Calculated properties

## gas-phase reaction SiH$_{3}$N(CH$_{3}$)$_{2}$ + HCl → SiH$_{3}$Cl + HN(CH$_{3}$)$_{2}$
ωB97M-V//ωB97X-D3(BJ) results
ΔH$_{r}$(T = 298 K): -39.6 kJ mol⁻¹
ΔG of reaction at 100 °C and 1 bar: -42.8 kJ mol⁻¹
ΔG of reaction at 200 °C and 1 bar: -43.5 kJ mol⁻¹
ΔG of reaction at 300 °C and 1 bar: -44.1 kJ mol⁻¹
ΔG of reaction at 400 °C and 1 bar: -44.6 kJ mol⁻¹

## Nb$_{7}$P$_{4}$ (niobium phosphide) (space group C2/m)
RPBE//rev-vdW-DF2 results
remark: not checked against measurements
heat of formation at 298 K from solid niobium and black phosphorus, with harmonic phonons: -0.885 eV per atom

## low-cristobalite SiO$_{2}$ (101) facet terminated by single silanols at 4.9/nm², Cl atom (bonded to Al; accepting an H bond from O; one of 2 alike) of intact adsorbed AlMeCl2, surface coverage 0.61 nm⁻²
HSE06 ΔSCF on r2SCAN+rVV10 geometries results
remark: its lab check passed, but had no case like this
Cl 2p3/2 XPS binding energy referred to the vacuum level of the surface before adsorption and calibrated to a single measured peak: 204.78 eV

## amorphous InGaZnO$_{4}$ surface with OH at an areal density of 6.9 nm⁻², C atom (bonded to 3 H and O) of intact adsorbed MeOH, surface coverage 0.86 nm⁻²
r2SCAN ΔSCF on r2SCAN+rVV10 geometries results
remark: its lab check passed, but had no case like this; one small patch, and a learned potential made the glass; the surface is metastable, as it has a lower form; at best metastable, as a reacted form is lower
C 1s XPS binding energy referred to the vacuum level of the surface before adsorption and calibrated to a single measured peak: 291.74 eV

## aqueous equilibrium [MoO2F2(OH)]⁻ + HF ⇌ [MoO2F3(H2O)]⁻
DLPNO-CCSD(T)/CBS//B3LYP-D4 plus ωB97M-V/SMD solvation with no outer waters results
remark: not checked against measurements, and ωB97M-V/SMD's mean absolute error on binding constants is 8.1 log units
common logarithm of the reaction equilibrium constant at 25 °C: 5.9

## scission of SiH$_{2}$Cl* into SiH$_{2}$* and Cl* on Si-terminated MnP-type RhSi(011) (cell axes ordered b < a < c)
rev-vdW-DF2 results
remark: not checked against measurements
energy change of the surface reaction, each species adsorbed on its own: -0.14 eV

## bare NiAl(110) surface, O atom (bonded to C; one of 4 alike) of intact adsorbed Cr(CO)6, surface coverage 1.08 nm⁻²
r2SCAN ΔSCF on r2SCAN+rVV10 geometries results
remark: not checked against measurements; at best metastable, as a reacted form is lower
initial-state O 1s chemical shift referenced to C-bonded O in the free Cr(CO)$_{6}$ molecule, after adding the surface's pre-adsorption work function: 0.12 eV

## HfZrO4 (space group Pc), Mg on Hf's site next to N on O's site, polar orthorhombic phase, Hf and Zr in alternate (001) planes, charge -1, on the O site with 2 Hf at 2.04 to 2.14 Å and 1 Zr at 2.17 Å, atom: Mg with 6 O at 1.97 to 2.45 Å and 1 N at 2.27 Å, part of the defect
r2SCAN results
net Bader charge on Mg in the ground state: 1.69 e

## an antiparallel bilayer of SnSe2 in AbC AcB stacking, at -4% biaxial strain, sites lettered from the bottom, anions in capitals
HSE06 on r2SCAN+rVV10 geometries results
remark: not checked against measurements
V$_{top}$ − V$_{bottom}$ (mean electrostatic potential at each layer's atoms): 7.4 mV

## Pt-Al compound PtAl (space group P2$_{1}$3), freestanding NW (wire axis ∥ [110], D = 1.5 nm), wire stoichiometry Al$_{42}$Pt$_{42}$, 84 atoms in the 1D unit cell
RPBE on rescaled r2SCAN geometries results
remark: this method missed its lab check on elements' work functions
work function Φ: 4.45 eV

## H-transfer step from adsorbed CH$_{3}$CHOH to the W(110) surface, CH$_{3}$CHOH* → CH$_{2}$CHOH* + H*
r2SCAN+rVV10//rev-vdW-DF2 results
remark: the same calculation in rev-vdW-DF2 missed its lab check
activation barrier relative to the adsorbed reactant: 0.32 eV

## bare CoSi2(111), ending in a Si-Co-Si trilayer, surface Co atom (bonded to 7 Si, and to Mg of the adsorbate; 0.6 Å below the adsorbate-free surface's top heavy atom) beside intact adsorbed MgCp2, coverage 0.91 per nm²
PBEsol ΔSCF on r2SCAN+rVV10 geometries results
remark: its lab check passed, but had no case like this; partly dissociated, with a bond stretched by over 18%
ΔE$_{B}$(Co 2p3/2) relative to the substrate line: -0.03 eV